First-principles data

fluorinated α-Al₂O₃(0001) with 15.3×10¹⁴ F/cm², reaction Al(OCH3)* + F* + CH3OH(g) → Al(OCH3)2* + HF(g) at a top Al atom (originally bonded to 3 O and 3 F), lateral cell area of 1.37 nm²
functional: rev-vdW-DF2//r²SCAN+rVV10
remark: not checked against measurements; a state may be metastable
energy change on ligand uptake: 0.28 eV

LaF₃ (0001) surface, reaction La(NMe2)2* + F* + Ga(NMe2)3(g) → La(NMe2)3* + GaF(NMe2)2(g) at a top La atom (originally bonded to 9 F), lateral cell area of 1.33 nm²
functional: RPBE//r²SCAN+rVV10
remark: not checked against measurements; a state may be metastable
energy change on ligand uptake: 2.00 eV

HfF₄(100) + 1 HfF₄ unit, reaction Hf* + NH3(g) → Hf(NH3)* at the added Hf atom (originally bonded to 6 F), lateral cell area of 1.52 nm²
functional: rev-vdW-DF2//r²SCAN+rVV10
remark: not checked against measurements
energy change on ligand uptake: -1.47 eV

bare (101̄0) surface of wurtzite ZnO, reaction ZnCl2* + N2H4(g) → ZnCl2(N2H4)* at a top Zn atom (originally bonded to 3 O), lateral cell area of 1.34 nm²
functional: r²SCAN+rVV10
remark: not checked against measurements; a state may be metastable
energy change on ligand uptake: -1.84 eV

amorphous AlF₃, reaction AlCl* + F* + HCl(g) → AlCl2* + HF(g) at a top Al atom (originally bonded to 5 F), lateral cell area of 1.39 nm²
functional: HSE06-D3(BJ)//r²SCAN+rVV10
remark: not checked against measurements; one site of one small amorphous model
energy change on ligand uptake: 0.33 eV

ScF₃(100) at its fivefold site, reaction ScBr2* + F* + SiBr4(g) → ScBr3* + SiFBr3(g) at a top Sc atom (originally bonded to 5 F), lateral cell area of 1.62 nm²
functional: ωB97M-V//r²SCAN+rVV10
remark: not checked against measurements; a state may be metastable
energy change on ligand uptake: 0.03 eV

NiCl₂(101̄4) + 1 NiCl₂ unit, reaction Ni(NH3)* + NH3(g) → Ni(NH3)2* at the added Ni atom (originally bonded to 4 Cl), lateral cell area of 1.44 nm²
functional: ωB97M-V//r²SCAN+rVV10
remark: not checked against measurements
energy change on ligand uptake: -1.29 eV

GaF₃(011̄2) at its fivefold site, reaction Ga* + F* + HCl(g) → GaCl* + HF(g) at a top Ga atom (originally bonded to 5 F), lateral cell area of 2.01 nm²
functional: RPBE//r²SCAN+rVV10
remark: not checked against measurements; a state may be metastable
energy change on ligand uptake: 0.17 eV

(100)-oriented MgO with a clean surface, reaction Mg* + H(Me2amd)(g) → Mg(Me2amd)* + H* (on O) (Me2amd = N,N'-dimethylacetamidinate) at a top Mg atom (originally bonded to 5 O), lateral cell area of 1.41 nm²
functional: r²SCAN+rVV10
remark: not checked against measurements; a state may be metastable
energy change on ligand uptake: -0.93 eV

ZnF₂ (110) surface, reaction Zn(HCOO)* + F* + HCOOH(g) → Zn(HCOO)2* + HF(g) at a top Zn atom (originally bonded to 5 F), lateral cell area of 1.65 nm²
functional: RPBE//r²SCAN+rVV10
remark: not checked against measurements; a state may be metastable
energy change on ligand uptake: 0.55 eV

clean (1̄11)-oriented slab of monoclinic ZrO₂, reaction Zr(OCH3)2* + CH3OH(g) → Zr(OCH3)3* + H* (on O) at a top Zr atom (originally bonded to 6 O), lateral cell area of 1.33 nm²
functional: rev-vdW-DF2//r²SCAN+rVV10
remark: not checked against measurements; a state may be metastable
energy change on ligand uptake: -0.90 eV

amorphous HfO2 with 6.7 F per nm², reaction Hf(C2H5)* + F* + Zn(C2H5)2(g) → Hf(C2H5)2* + ZnF(C2H5)(g) at a top Hf atom (originally bonded to 5 F and 1 O), 1.19 nm² cell
functional: ωB97M-V//r²SCAN+rVV10
remark: not checked against measurements; a state may be metastable; one patch of a glass that a learned potential made; the surface is metastable, as it has a lower form
energy change on ligand uptake: 1.38 eV

amorphous ZrF₄, reaction Zr(CH3)2* + F* + Al(CH3)3(g) → Zr(CH3)3* + AlF(CH3)2(g) at a top Zr atom (originally bonded to 6 F), lateral cell area of 1.39 nm²
functional: r²SCAN+rVV10
remark: not checked against measurements; one site of one small amorphous model
energy change on ligand uptake: 0.81 eV

MgF2(110), reaction Mg* + TMEDA(g) → Mg(TMEDA)* (TMEDA = tetramethylethylenediamine) at a top Mg atom (originally bonded to 5 F), 1.58 nm² cell
functional: RPBE//r²SCAN+rVV10
remark: not checked against measurements
energy change on ligand uptake: -0.18 eV

LiF (100) surface, reaction Li* + F* + SiH4(g) → LiH* + SiH3F(g) at a top Li atom (originally bonded to 5 F), lateral cell area of 1.18 nm²
functional: ωB97M-V//r²SCAN+rVV10
remark: not checked against measurements
energy change on ligand uptake: 1.42 eV

(010) surface of fluorinated β-Ga₂O₃, 11.6 F atoms/nm², reaction Ga* + F* + H(Me2amd)(g) → Ga(Me2amd)* + HF(g) (Me2amd = N,N'-dimethylacetamidinate) at a top Ga atom (originally bonded to 3 F and 2 O), lateral cell area of 1.37 nm²
functional: RPBE//r²SCAN+rVV10
remark: not checked against measurements; the surface is metastable, as it has a lower form
energy change on ligand uptake: -0.37 eV

CuCl₂ (001) surface, reaction Cu(PMe3)* + PMe3(g) → Cu(PMe3)2* at a top Cu atom (originally bonded to 4 Cl), lateral cell area of 1.67 nm²
functional: RPBE//r²SCAN+rVV10
remark: not checked against measurements; a lower magnetic state may exist; a state may be metastable; a structure isn't fully relaxed; another spin state is close in energy; includes a change of distant moments; its electronic state is in doubt
energy change on ligand uptake: -0.51 eV

In₂O₃ (bixbyite), (111) surface, no adsorbates, reaction In(CH3COO)2* + CH3COOH(g) → In(CH3COO)3* + H* (on O) at a top In atom (originally bonded to 5 O), lateral cell area of 1.78 nm²
functional: ωB97M-V//r²SCAN+rVV10
remark: not checked against measurements; a state may be metastable
energy change on ligand uptake: -1.62 eV

unmodified anatase TiO₂(101), reaction Ti(hfac)3* + Hhfac(g) → Ti(hfac)4* + H* (on O) at a top Ti atom (originally bonded to 5 O), lateral cell area of 1.55 nm²
functional: r²SCAN+rVV10
remark: not checked against measurements; a state may be metastable; crowded by its periodic images
energy change on ligand uptake: -0.38 eV

CoCl₂ (101̄4) surface, reaction Co(OCH3)* + Cl* + CH3OH(g) → Co(OCH3)2* + HCl(g) at a top Co atom (originally bonded to 5 Cl), lateral cell area of 1.49 nm²
functional: ωB97M-V//r²SCAN+rVV10
remark: not checked against measurements; its electronic state is in doubt
energy change on ligand uptake: 0.42 eV

(110) face of rutile SnO₂ without adsorbates, reaction Sn(CH3COO)3* + CH3COOH(g) → Sn(CH3COO)4* + H* (on O) at a top Sn atom (originally bonded to 5 O), lateral cell area of 1.29 nm²
functional: r²SCAN+rVV10
remark: not checked against measurements; a state may be metastable; crowded by its periodic images; sensitive to the slab's thickness
energy change on ligand uptake: -0.60 eV

amorphous AlOF, reaction Al(hfac)2* + F* + Hhfac(g) → Al(hfac)3* + HF(g) at a top Al atom (originally bonded to 4 F and 2 O), 1.39 nm² supercell with the surface rebuilt
functional: rev-vdW-DF2//r²SCAN+rVV10
remark: not checked against measurements; a state may be metastable; crowded by its periodic images; one site of one small amorphous model
energy change on ligand uptake: 1.06 eV

SnF₄ (001) surface, reaction SnCl3* + F* + HCl(g) → SnCl4* + HF(g) at a top Sn atom (originally bonded to 6 F), lateral cell area of 1.65 nm²
functional: RPBE//r²SCAN+rVV10
remark: not checked against measurements; a state may be metastable
energy change on ligand uptake: 0.12 eV